Simulation summary

According to r2SCAN, RuAl3Co2 (P3m1, #156) has a reflectance at 589 nm of 71.64 %, a refractive index at 589 nm of 2.797, an extinction coefficient at 589 nm of 5.004, a refractive index at 193 nm of 0.803 and an extinction coefficient at 193 nm of 2.276.